{"compound": "Mo(110) with a (2×1) overlayer of 0.5 ML O in threefold hollow sites", "system": "RuO4 adsorbed, in-plane cell area 1.12 nm²", "method": "transition-state theory on rev-vdW-DF2//r2SCAN+rVV10", "remark": "not checked against measurements; includes a rearrangement of the surface; the adsorbed molecule has a nearly broken bond", "Arrhenius activation energy of molecular desorption at 250 °C [eV]": 6.28, "log10 of the rate coefficient for molecular desorption in s⁻¹ at 150 °C": -57.1, "log10 of the rate coefficient for molecular desorption in s⁻¹ at 250 °C": -42.8, "log10 of the rate coefficient for molecular desorption in s⁻¹ at 350 °C": -33.1, "log10 of the rate coefficient for molecular desorption in s⁻¹ at 450 °C": -26.2}
{"compound": "non-crystalline SiO2 with 4.1 surface OH groups per square nanometer", "system": "WF6 adsorbed, in-plane cell area 1.45 nm²", "method": "transition-state theory on r2SCAN+rVV10", "remark": "not checked against measurements; one patch of a glass that a learned potential made; the slab has a lower form", "Arrhenius activation energy of molecular desorption at 250 °C [eV]": 0.45, "log10 of the pre-exponential for desorption of the adsorbed molecule without reaction, in s⁻¹, at 250 °C": 15.7, "log10 of the rate coefficient for molecular desorption in s⁻¹ at 150 °C": 10.2, "log10 of the rate coefficient for molecular desorption in s⁻¹ at 250 °C": 11.3, "log10 of the rate coefficient for molecular desorption in s⁻¹ at 350 °C": 12.0, "log10 of the rate coefficient for molecular desorption in s⁻¹ at 450 °C": 12.4}
{"compound": "bare W(110) surface", "system": "MoF6 adsorbed on a full inhibitor layer of bis(dimethylamino)dimethylsilane (bound by SiMe2(NMe2)2 → SiC4H12N* + C2H6N*; 1.3 per nm²), in-plane cell area 1.48 nm²", "method": "transition-state theory on r2SCAN+rVV10", "remark": "not checked against measurements; with estimated vibrations", "Arrhenius activation energy of molecular desorption at 400 °C [eV]": 3.09, "log10 of the pre-exponential for desorption of the adsorbed molecule without reaction, in s⁻¹, at 400 °C": 16.6, "log10 of the rate coefficient for molecular desorption in s⁻¹ at 250 °C": -13.2, "log10 of the rate coefficient for molecular desorption in s⁻¹ at 400 °C": -6.6, "log10 of the rate coefficient for molecular desorption in s⁻¹ at 550 °C": -2.4}
{"compound": "amorphous Si3N4 with 4.3 NH2 and 4.3 NH per nm²", "system": "MoO2Cl2 adsorbed on a full inhibitor layer of benzotriazole (bound by benzotriazole + NH2* → C6H4N3* + NH3; 3.4 per nm²), 1.16 nm² cell", "method": "transition-state theory on HSE06-D3(BJ)//r2SCAN+rVV10", "remark": "not checked against measurements; one patch of a glass that a learned potential made; the slab has a lower form; with estimated vibrations", "Arrhenius activation energy of molecular desorption at 400 °C [eV]": 0.95, "log10 of the rate coefficient for molecular desorption in s⁻¹ at 250 °C": 8.5, "log10 of the rate coefficient for molecular desorption in s⁻¹ at 400 °C": 10.5, "log10 of the rate coefficient for molecular desorption in s⁻¹ at 550 °C": 11.8}
{"compound": "bare Ru(0001) surface", "system": "tetrakis(dimethylamido)hafnium adsorbed on a full inhibitor layer of (dimethylamino)trimethylsilane (bound by SiMe3(NMe2) → SiC5H14N* + ½ H2; 1.9 per nm²), less one molecule per cell,, in-plane cell area 1.57 nm²", "method": "transition-state theory on rev-vdW-DF2//r2SCAN+rVV10", "remark": "not checked against measurements; with estimated vibrations", "Arrhenius activation energy of molecular desorption at 250 °C [eV]": 1.67, "log10 of the rate coefficient for molecular desorption in s⁻¹ at 150 °C": 3.7, "log10 of the rate coefficient for molecular desorption in s⁻¹ at 250 °C": 7.5, "log10 of the rate coefficient for molecular desorption in s⁻¹ at 350 °C": 10.1}
{"compound": "bare TiN(100)", "system": "tetrakis(dimethylamido)hafnium adsorbed on a full inhibitor layer of 3-hexyne (bound by hexyne → C6H9* + ½ H2; 2.8 per nm²), less one molecule per cell,, 1.78 nm² cell", "method": "transition-state theory on r2SCAN+rVV10", "remark": "not checked against measurements; its electronic state is in doubt; with estimated vibrations", "Arrhenius activation energy of molecular desorption at 250 °C [eV]": 0.94, "log10 of the pre-exponential for desorption of the adsorbed molecule without reaction, in s⁻¹, at 250 °C": 19.1, "log10 of the rate coefficient for molecular desorption in s⁻¹ at 150 °C": 7.9, "log10 of the rate coefficient for molecular desorption in s⁻¹ at 250 °C": 10.1, "log10 of the rate coefficient for molecular desorption in s⁻¹ at 350 °C": 11.5}
{"compound": "non-crystalline Al2O3 with 7.2 surface OH groups per square nanometer", "system": "MoCl5 adsorbed on a full inhibitor layer of ethanethiol (bound by EtSH + OH* → C2H5S* + H2O; 4.5 per nm²), in-plane cell area 1.11 nm²", "method": "transition-state theory on optB88-vdW//r2SCAN+rVV10", "remark": "not checked against measurements; one patch of a glass that a learned potential made; the slab has a lower form; with estimated vibrations", "Arrhenius activation energy of molecular desorption at 400 °C [eV]": 1.17, "log10 of the rate coefficient for molecular desorption in s⁻¹ at 250 °C": 8.1, "log10 of the rate coefficient for molecular desorption in s⁻¹ at 400 °C": 10.6, "log10 of the rate coefficient for molecular desorption in s⁻¹ at 550 °C": 12.2}
{"compound": "bare Cu(111) surface", "system": "tetrakis(dimethylamido)hafnium adsorbed on a full inhibitor layer of 2,2,6,6-tetramethyl-3,5-heptanedione (enol) (bound by Hthd → C11H19O2* + ½ H2; 1.3 per nm²), in-plane cell area 1.48 nm²", "method": "transition-state theory on rev-vdW-DF2//r2SCAN+rVV10", "remark": "not checked against measurements; the inhibitors move aside, over an unknown barrier; with estimated vibrations", "Arrhenius activation energy of molecular desorption at 250 °C [eV]": 0.71, "log10 of the rate coefficient for molecular desorption in s⁻¹ at 150 °C": 10.6, "log10 of the rate coefficient for molecular desorption in s⁻¹ at 250 °C": 12.2}
{"compound": "non-crystalline HfO2 with 6.7 surface OH groups per square nanometer", "system": "MoCl5 adsorbed on a full inhibitor layer of bis(dimethylamino)dimethylsilane (bound by SiMe2(NMe2)2 + H* → SiC4H12N* + C2H7N; 1.7 per nm²), in-plane cell area 1.19 nm²", "method": "transition-state theory on r2SCAN+rVV10", "remark": "not checked against measurements; one patch of a glass that a learned potential made; with estimated vibrations", "Arrhenius activation energy of molecular desorption at 400 °C [eV]": 0.64, "log10 of the pre-exponential for desorption of the adsorbed molecule without reaction, in s⁻¹, at 400 °C": 16.5, "log10 of the rate coefficient for molecular desorption in s⁻¹ at 250 °C": 10.3, "log10 of the rate coefficient for molecular desorption in s⁻¹ at 400 °C": 11.7, "log10 of the rate coefficient for molecular desorption in s⁻¹ at 550 °C": 12.6}
{"compound": "hydroxylated monoclinic ZrO2(-111) with 4.5 bridging OH nm⁻²", "system": "methoxo(methyl)bis(methylcyclopentadienyl)hafnium adsorbed, in-plane cell area 1.33 nm²", "method": "transition-state theory on optB88-vdW//r2SCAN+rVV10", "remark": "not checked against measurements; includes a rearrangement of the surface", "Arrhenius activation energy of molecular desorption at 250 °C [eV]": 1.48, "log10 of the rate coefficient for molecular desorption in s⁻¹ at 150 °C": 4.0, "log10 of the rate coefficient for molecular desorption in s⁻¹ at 250 °C": 7.3, "log10 of the rate coefficient for molecular desorption in s⁻¹ at 350 °C": 9.6, "log10 of the rate coefficient for molecular desorption in s⁻¹ at 450 °C": 11.2}